First-principles data

LAK on r2SCAN geometries run on Zr-doped MgZnO2 (Pmc2₁), 6.25% Zr_Mg, 1.3×10²¹ cm⁻³, ordered alloy, periodic dopants in charge state q = 0, undoped lattice parameters from r2SCAN, w/o SOC (remark: the same calculation in HSE06 missed its lab check) finished: optical effective mass along a (undoped host with as many electrons in rigid bands) = 0.587 m_e, optical effective mass along b (undoped host with as many electrons in rigid bands) = 0.606 m_e, optical effective mass along c (undoped host with as many electrons in rigid bands) = 0.596 m_e